When MgScSe₂ (P4/mmm) is calculated with PET-OMat-S (machine-learned potential), the polycrystalline shear modulus in the Voigt-Reuss-Hill approximation is 33.88 GPa, the aggregate Young's modulus Y (VRH) is 87.46 GPa, the elastic stiffness constant C11 is 119.9 GPa, the elastic stiffness constant C12 is 60.62 GPa, the elastic stiffness constant C13 is 33.86 GPa and the elastic stiffness constant C33 is 131.2 GPa.

We ran PET-OMat-S (machine-learned potential) on Ca₄BiS₂I (I4/mmm) and found that its polycrystalline shear modulus in the Voigt-Reuss-Hill approximation is 25.13 GPa, its aggregate Young's modulus Y (VRH) is 62.12 GPa, its elastic stiffness constant C11 is 91.10 GPa, its elastic stiffness constant C12 is 17.61 GPa, its elastic stiffness constant C13 is 14.85 GPa and its elastic stiffness constant C33 is 77.13 GPa.

We ran PET-OMat-S (machine-learned potential) on Ba₄Mg (I4/m) and found that its polycrystalline shear modulus in the Voigt-Reuss-Hill approximation is 5.91 GPa, its aggregate Young's modulus Y (VRH) is 14.65 GPa, its elastic stiffness constant C11 is 15.87 GPa, its elastic stiffness constant C12 is 6.85 GPa, its elastic stiffness constant C13 is 4.84 GPa and its elastic stiffness constant C33 is 19.61 GPa.

When YPd6Si (P4/mmm) is calculated with MACE-MPA-0 (machine-learned potential), the polycrystalline shear modulus in the Voigt-Reuss-Hill approximation is 50.69 GPa, the aggregate Young's modulus Y (VRH) is 137.5 GPa, the elastic stiffness constant C11 is 200.5 GPa, the elastic stiffness constant C12 is 129.9 GPa, the elastic stiffness constant C13 is 138.5 GPa and the elastic stiffness constant C33 is 225.1 GPa.

When CsH₂As (C2) is calculated with PET-MAD-S 1.6+D3(BJ) (machine-learned potential), the polycrystalline shear modulus in the Voigt-Reuss-Hill approximation is 15.23 GPa, the aggregate Young's modulus Y (VRH) is 32.76 GPa, the Voigt-Reuss-Hill Poisson ratio ν_VRH is 0.075, the polycrystalline longitudinal sound velocity is 2.954 km s⁻¹, the S-wave velocity of the polycrystalline material is 2.002 km s⁻¹ and the Debye temperature (elastic) is 228.9 K.

We ran PET-OMat-S (machine-learned potential) on RbK₂I₃ (P3̄m1) and found that its polycrystalline shear modulus in the Voigt-Reuss-Hill approximation is 5.17 GPa, its aggregate Young's modulus Y (VRH) is 13.21 GPa, its elastic stiffness constant C11 is 16.23 GPa, its elastic stiffness constant C12 is 5.49 GPa, its elastic stiffness constant C13 is 7.64 GPa and its elastic stiffness constant C33 is 14.57 GPa.

We ran DFT (r2SCAN) on K₂CaSnGeS₄ (Cm) and found that its polycrystalline shear modulus in the Voigt-Reuss-Hill approximation is 12.30 GPa, its aggregate Young's modulus Y (VRH) is 32.01 GPa, its maximum zone-centre vibrational frequency of the computational cell is 331.9 cm^-1, its Voigt-Reuss-Hill Poisson ratio ν_VRH is 0.301, its polycrystalline longitudinal sound velocity is 3.755 km s⁻¹ and its S-wave velocity of the polycrystalline material is 2.002 km s⁻¹.

When HgZn3Se3Te (P3m1) is calculated with Stillinger-Weber (force field), the polycrystalline shear modulus in the Voigt-Reuss-Hill approximation is 24.64 GPa, the aggregate Young's modulus Y (VRH) is 65.82 GPa, the elastic stiffness constant C11 is 109.9 GPa, the elastic stiffness constant C12 is 54.29 GPa, the elastic stiffness constant C13 is 45.75 GPa and the elastic stiffness constant C33 is 92.80 GPa.

We ran MACE-MPA-0+D3(BJ) (machine-learned potential) on AuBGeO₄ (I4̄) and found that its polycrystalline shear modulus in the Voigt-Reuss-Hill approximation is 39.29 GPa, its aggregate Young's modulus Y (VRH) is 107.9 GPa, its elastic stiffness constant C11 is 217.9 GPa, its elastic stiffness constant C12 is 106.2 GPa, its elastic stiffness constant C13 is 115.4 GPa and its elastic stiffness constant C33 is 171.1 GPa.

When ordered Mg₀.₂₅Hg₀.₇₅Se (P4̄3m) is calculated with PET-OMAD-S (machine-learned potential), the polycrystalline shear modulus in the Voigt-Reuss-Hill approximation is 14.18 GPa, the aggregate Young's modulus Y (VRH) is 38.81 GPa, the elastic stiffness constant C11 is 59.60 GPa, the elastic stiffness constant C12 is 44.18 GPa, the elastic stiffness constant C44 is 21.30 GPa and the Voigt-Reuss-Hill Poisson ratio ν_VRH is 0.369.

We ran DFT (r2SCAN) on cotunnite-type lead(II) bromide (Pnma) and found that its polycrystalline shear modulus in the Voigt-Reuss-Hill approximation is 7.70 GPa, its aggregate Young's modulus Y (VRH) is 20.46 GPa, its Voigt-Reuss-Hill Poisson ratio ν_VRH is 0.328, its polycrystalline longitudinal sound velocity is 2.161 km s⁻¹ and its S-wave velocity of the polycrystalline material is 1.093 km s⁻¹.

We ran DFT (PBEsol) on Sr₃Ca₂ZnN₃Cl₃ (Cm) and found that its polycrystalline shear modulus in the Voigt-Reuss-Hill approximation is 33.21 GPa, its aggregate Young's modulus Y (VRH) is 83.42 GPa, its maximum zone-centre vibrational frequency of the computational cell is 441.4 cm^-1, its enthalpy of mixing ΔH_mix from the R3m end members SrCaNCl and SrZnNCl is -46.15 meV/atom, its Voigt-Reuss-Hill Poisson ratio ν_VRH is 0.256 and its polycrystalline longitudinal sound velocity is 5.085 km s⁻¹.

When Sc₂Mn₃Ir (R3̄m) is calculated with SevenNet-l3i5 (machine-learned potential), the polycrystalline shear modulus in the Voigt-Reuss-Hill approximation is 34.62 GPa, the aggregate Young's modulus Y (VRH) is 95.29 GPa, the elastic stiffness constant C11 is 160.0 GPa, the elastic stiffness constant C12 is 82.77 GPa, the elastic stiffness constant C13 is 109.7 GPa and the elastic stiffness constant C33 is 296.4 GPa.

We ran MACE-MPA-0 (machine-learned potential) on ordered In₀.₇₅Al₀.₂₅As₀.₂₅Sb₀.₇₅ (R3m) and found that its polycrystalline shear modulus in the Voigt-Reuss-Hill approximation is 19.23 GPa, its aggregate Young's modulus Y (VRH) is 50.45 GPa, its elastic stiffness constant C11 is 76.33 GPa, its elastic stiffness constant C12 is 31.99 GPa, its elastic stiffness constant C13 is 26.27 GPa and its elastic stiffness constant C33 is 79.83 GPa.

We ran PET-OMAD-S (machine-learned potential) on lonsdaleite (carbon) and found that its polycrystalline shear modulus in the Voigt-Reuss-Hill approximation is 491.3 GPa, its aggregate Young's modulus Y (VRH) is 1067 GPa, its elastic stiffness constant C11 is 1122 GPa, its elastic stiffness constant C12 is 133.4 GPa, its elastic stiffness constant C13 is 18.92 GPa and its elastic stiffness constant C33 is 1277 GPa. In experiments on C (diamond, Fd-3m), the shear modulus is 535.7 GPa (298 K, isotropic average) and the Young's modulus is 1000 GPa (type IIa).

When TaNbTiSi₆ (P2) is calculated with PET-MAD-S 1.6 (machine-learned potential), the polycrystalline shear modulus in the Voigt-Reuss-Hill approximation is 136.2 GPa, the aggregate Young's modulus Y (VRH) is 316.4 GPa, the Voigt-Reuss-Hill Poisson ratio ν_VRH is 0.161, the polycrystalline longitudinal sound velocity is 7.275 km s⁻¹, the S-wave velocity of the polycrystalline material is 4.624 km s⁻¹ and the Debye temperature (elastic) is 625.1 K.

When ordered SrTe₀.₄S₀.₄Se₀.₂ (C2/m) is calculated with SevenNet-0 (machine-learned potential), the polycrystalline shear modulus in the Voigt-Reuss-Hill approximation is 19.88 GPa, the aggregate Young's modulus Y (VRH) is 50.75 GPa, the maximum zone-centre vibrational frequency of the computational cell is 190.7 cm^-1, the enthalpy of mixing ΔH_mix from the C2/m end members Sr₅S₄Se and Sr₅Te₄Se is 26.46 meV/atom, the Voigt-Reuss-Hill Poisson ratio ν_VRH is 0.276 and the polycrystalline longitudinal sound velocity is 3.885 km s⁻¹.

When MgCuInTe₂S (Cm) is calculated with DFT (PBEsol), the polycrystalline shear modulus in the Voigt-Reuss-Hill approximation is 17.89 GPa, the aggregate Young's modulus Y (VRH) is 48.01 GPa, the maximum zone-centre vibrational frequency of the computational cell is 325.5 cm^-1, the enthalpy of mixing ΔH_mix from the Cm end members MgCuInTe₃ and MgCuInS₃ is 33.85 meV/atom, the Voigt-Reuss-Hill Poisson ratio ν_VRH is 0.342 and the polycrystalline longitudinal sound velocity is 3.879 km s⁻¹.

When In₇NAs₆ (R3m) is calculated with DFT (PBEsol), the polycrystalline shear modulus in the Voigt-Reuss-Hill approximation is 23.86 GPa, the aggregate Young's modulus Y (VRH) is 63.10 GPa, the elastic stiffness constant C11 is 91.87 GPa, the elastic stiffness constant C12 is 45.25 GPa, the elastic stiffness constant C13 is 36.82 GPa and the elastic stiffness constant C33 is 111.8 GPa.

We ran r2SCAN+D3(BJ) on Hg₃GeO₄ (P1) and found that its polycrystalline shear modulus in the Voigt-Reuss-Hill approximation is 16.62 GPa, its aggregate Young's modulus Y (VRH) is 44.06 GPa, its Voigt-Reuss-Hill Poisson ratio ν_VRH is 0.326, its polycrystalline longitudinal sound velocity is 2.704 km s⁻¹ and its S-wave velocity of the polycrystalline material is 1.375 km s⁻¹.

When In₃Al₂GaP₅Bi (Cm) is calculated with PET-OMAD-S+D3(BJ) (machine-learned potential), the polycrystalline shear modulus in the Voigt-Reuss-Hill approximation is 27.34 GPa, the aggregate Young's modulus Y (VRH) is 72.34 GPa, the maximum zone-centre vibrational frequency of the computational cell is 445.5 cm^-1, the enthalpy of mixing ΔH_mix from the Cm end members In₃Al₃P₅Bi and In₃Ga₃P₅Bi is 2.294 meV/atom, the Voigt-Reuss-Hill Poisson ratio ν_VRH is 0.323 and the polycrystalline longitudinal sound velocity is 4.639 km s⁻¹.

When Sn₃Si₄ (R3̄m) is calculated with PET-MAD-S 1.6 (machine-learned potential), the polycrystalline shear modulus in the Voigt-Reuss-Hill approximation is 32.33 GPa, the aggregate Young's modulus Y (VRH) is 82.51 GPa, the elastic stiffness constant C11 is 109.7 GPa, the elastic stiffness constant C12 is 41.29 GPa, the elastic stiffness constant C13 is 32.93 GPa and the elastic stiffness constant C33 is 119.5 GPa.

When Mg₆Pd₂Ga (P3̄m1) is calculated with PET-MAD-S 1.6 (machine-learned potential), the polycrystalline shear modulus in the Voigt-Reuss-Hill approximation is 20.75 GPa, the aggregate Young's modulus Y (VRH) is 55.68 GPa, the elastic stiffness constant C11 is 110.4 GPa, the elastic stiffness constant C12 is 53.65 GPa, the elastic stiffness constant C13 is 24.71 GPa and the elastic stiffness constant C33 is 105.3 GPa.

We ran EAM (force field) on Au₅Cu₄ (I4/mmm) (remark: doubtful: it relaxed to a cell whose proportions differ from the given one's by over 8%) and found that its polycrystalline shear modulus in the Voigt-Reuss-Hill approximation is 34.52 GPa, its aggregate Young's modulus Y (VRH) is 95.80 GPa, its elastic stiffness constant C11 is 205.1 GPa, its elastic stiffness constant C12 is 96.14 GPa, its elastic stiffness constant C13 is 130.3 GPa and its elastic stiffness constant C33 is 157.8 GPa.

When ordered In₀.₇₅Ga₀.₂₅N (Cm) is calculated with DFT (PBEsol), the polycrystalline shear modulus in the Voigt-Reuss-Hill approximation is 62.17 GPa, the aggregate Young's modulus Y (VRH) is 163.0 GPa, the maximum zone-centre vibrational frequency of the computational cell is 601.6 cm^-1, the enthalpy of mixing ΔH_mix from the P63mc end members InN and GaN is 43.54 meV/atom, the Voigt-Reuss-Hill Poisson ratio ν_VRH is 0.311 and the empirical-model Hv is 9.387 GPa.

When ordered BiSbSTe₁.₅Se₀.₅ (Cm) is calculated with rVV10, the polycrystalline shear modulus in the Voigt-Reuss-Hill approximation is 19.35 GPa, the aggregate Young's modulus Y (VRH) is 49.00 GPa, the maximum zone-centre vibrational frequency of the computational cell is 205.9 cm^-1, the enthalpy of mixing ΔH_mix from the Cm end members BiSbSTe₂ and BiSbSSe₂ is 14.40 meV/atom and the Voigt-Reuss-Hill Poisson ratio ν_VRH is 0.266.

When CdCuSi (F4̄3m) is calculated with SevenNet-l3i5 (machine-learned potential), the polycrystalline shear modulus in the Voigt-Reuss-Hill approximation is 17.22 GPa, the aggregate Young's modulus Y (VRH) is 47.85 GPa, the elastic stiffness constant C11 is 93.43 GPa, the elastic stiffness constant C12 is 61.47 GPa, the elastic stiffness constant C44 is 18.10 GPa and the Voigt-Reuss-Hill Poisson ratio ν_VRH is 0.389.

We ran MACE-MPA-0 (machine-learned potential) on LiFePb2O6 (R3) and found that its polycrystalline shear modulus in the Voigt-Reuss-Hill approximation is 47.10 GPa, its aggregate Young's modulus Y (VRH) is 119.1 GPa, its elastic stiffness constant C11 is 174.6 GPa, its elastic stiffness constant C12 is 70.91 GPa, its elastic stiffness constant C13 is 43.45 GPa and its elastic stiffness constant C33 is 117.1 GPa.

We ran DFT (PBEsol) on half-Heusler ZrIrAs and found that its polycrystalline shear modulus in the Voigt-Reuss-Hill approximation is 65.93 GPa, its aggregate Young's modulus Y (VRH) is 175.5 GPa, its elastic stiffness constant C11 is 246.0 GPa, its elastic stiffness constant C12 is 136.7 GPa and its elastic stiffness constant C44 is 74.73 GPa.

We ran GFN1-xTB (tight binding) on ordered Ga₀.₆₂₅In₀.₃₇₅P (P3m1) and found that its polycrystalline shear modulus in the Voigt-Reuss-Hill approximation is 33.80 GPa, its aggregate Young's modulus Y (VRH) is 87.55 GPa, its elastic stiffness constant C11 is 116.6 GPa, its elastic stiffness constant C12 is 48.25 GPa, its elastic stiffness constant C13 is 40.33 GPa and its elastic stiffness constant C33 is 152.2 GPa.

We ran EAM (force field) on MgTiPtPd (F4̄3m) and found that its polycrystalline shear modulus in the Voigt-Reuss-Hill approximation is 32.46 GPa, its aggregate Young's modulus Y (VRH) is 90.98 GPa, its elastic stiffness constant C11 is 163.5 GPa, its elastic stiffness constant C12 is 148.6 GPa, its elastic stiffness constant C44 is 76.23 GPa and its Voigt-Reuss-Hill Poisson ratio ν_VRH is 0.401.

When LaYV₂O₈ (I4̄m2) is calculated with PET-OMAD-S (machine-learned potential), the polycrystalline shear modulus in the Voigt-Reuss-Hill approximation is 43.42 GPa, the aggregate Young's modulus Y (VRH) is 115.5 GPa, the maximum zone-centre vibrational frequency of the computational cell is 873.2 cm^-1, the enthalpy of mixing ΔH_mix from the I41/amd end members YVO₄ and LaVO₄ is 18.83 meV/atom, the Voigt-Reuss-Hill Poisson ratio ν_VRH is 0.331 and the polycrystalline longitudinal sound velocity is 6.207 km s⁻¹.